Simulation summary

| formula | symmetry | case | theory | remark | result |
|---|---|---|---|---|---|
| Mg<sub>2</sub>PdAl | No. 194 | - | PET-MAD-S 1.6 (machine-learned potential) | without LO-TO splitting | highest Γ-point phonon frequency 324 1/cm |
| CaV<sub>4</sub>O<sub>8</sub> | No. 1 | neutral missing O atom (site 7 of 8), 26-atom cell, from the pure elements | r²SCAN | doubtful: the cells may differ in a second way, such as a distortion that only some of them made, so their differences needn't come from the stated change | formation energy 4.48 eV |
| Sn<sub>2</sub>PtS<sub>4</sub>Se<sub>2</sub> | - | nanosheet | GGA-PBEsol | doubtful | valence band maximum below the vacuum level 5.94 eV |
| ordered Mo<sub>1.5</sub>W<sub>0.5</sub>Sb<sub>3</sub> | No. 8 | - | GGA-PBEsol | - | near-Fermi-level density of states (DOS, window half-width ≈ 0.4 eV) 0.491 states/eV per atom; mixing energy relative to Mo<sub>2</sub>Sb<sub>3</sub> and W<sub>2</sub>Sb<sub>3</sub> in the C2/m structure 0.529 meV per atom |
| Sr<sub>3</sub>Pd<sub>4</sub>Bi<sub>2</sub>Sb<sub>2</sub> | No. 164 | - | HSEsol | - | near-Fermi-level density of states (DOS, window half-width ≈ 0.4 eV) 0.259 states/eV per atom |
| Ni<sub>4</sub>Cu<sub>5</sub> (110) | No. 139 | 10.5 Å film | r²SCAN | - | computed energy gap 0.00 eV |
| Cd2Zn3S3Se2 | Imm2 | (100) surface, 7.9 Å film | HSEsol+SOC | - | valence band maximum below the vacuum level 6.44 eV |
| Pb<sub>3</sub>ZnSTe<sub>3</sub> | No. 38 | - | DFT-LDA | - | ΔE<sub>f</sub> -0.35 eV atom⁻¹ |
| Cs<sub>2</sub>PbCl<sub>2</sub>At<sub>2</sub> (100) | No. 139 | 5.7 Å film | HSEsol | - | valence band maximum below the vacuum level 5.92 eV |
| Pt<sub>2</sub>AgZn<sub>2</sub> | - | (100) slab, about 7 Å thick (on the ordered crystal's own axes), with Pd for the outermost Pt | HSE | - | computed energy gap 0.00 eV |
| Mn<sub>2</sub>AlSi (110) | No. 123 | 6.1 Å film | GGA-PBEsol | - | surface energy 2.04 J/m² |
| Hf<sub>2</sub>Zr<sub>2</sub>CoRuSi<sub>4</sub> | No. 8 | - | HSE | doubtful: it includes the strain energy of another functional's geometry | ΔE<sub>f</sub> -0.93 eV atom⁻¹ |
| Nb<sub>5</sub>Te | No. 65 | neutral missing Te atom, 24-atom cell | HSE | - | near-Fermi-level density of states (DOS, window half-width ≈ 0.4 eV) 0.724 states/eV per atom |
| Ag<sub>2</sub>Mn<sub>2</sub>TiSe<sub>6</sub> | No. 162 | - | PBEsol+DMFT | - | computed energy gap 0.00 eV |
| stannite-type Cu<sub>2</sub>CdSiTe<sub>4</sub> | - | Re on the Cd site, 1 in 4 | HSE | doubtful: the moment doesn't fit the electron count, so bands are partly filled on this k-mesh | computed highest occupied to lowest unoccupied eigenvalue gap 0.000 eV; total spin magnetic moment of the cell 1.25 μB; maximum local spin moment 1.054 μB |
| Rb<sub>2</sub>TeO<sub>2</sub>F<sub>4</sub> | No. 12 | - | HSE | - | unit-cell parameter a 10.62 Å; cell parameter along the b axis 6.025 Å; unit cell dimension c 4.996 Å; mass density 4.226 g/cm^3; mean distance to the closest neighbouring atom 2.140 Å; angle β between the conventional lattice vectors a and c 92.56 deg |
| B2 RhAl | Pm-3m | Ru substituting for Al, 6.25% Ru | GGA-PBEsol | - | unit-cell parameter a 2.980 Å; average distance from the impurity site to the 8 nearest atoms 2.627 Å; relative change in volume per atom 0.769 % |
| LaFeF<sub>6</sub> (001) | No. 225 | 4.3 Å film | r²SCAN | - | surface energy 0.62 J/m² |
| ZrTiCu (100) | No. 129 | 7.6 Å film | r²SCAN | - | surface energy 2.12 J/m² |
| SnSb<sub>2</sub>Te<sub>4</sub> | No. 166 | Au on the Sn site, 1 in 4 | TPSS | doubtful: it includes the strain energy of another functional's geometry | energy of substitution 1.18 eV |
| OII-HfO<sub>2</sub> | - | Gd on the Hf site, 1 in 8 | BEEF-vdW | doubtful | total spin magnetic moment of the cell 6.481 μB; maximum local spin moment 6.743 μB |
| Hf<sub>2</sub>InC | No. 160 | - | HSE | - | near-Fermi-level density of states (DOS, window half-width ≈ 0.2 eV) 0.195 states/eV per atom; Fermi-surface average of v<sub>F</sub> 7.491 10⁵ m/s |
| cubic perovskite KTaO<sub>3</sub> | - | Cs on the K site, 25% Cs | HSE | - | unit-cell parameter a 4.016 Å; average distance from the impurity site to the 12 nearest atoms 2.872 Å; relative change in volume per atom 2.132 % |
| Mn<sub>3</sub>Co<sub>4</sub>Ga (100) | No. 139 | 7.9 Å film | r2SCAN+rVV10 | - | near-Fermi-level density of states (DOS, window half-width ≈ 0.2 eV) 0.717 states/eV per atom; spin polarisation near the Fermi level -2.03 %; maximum local spin moment 3.605 μB |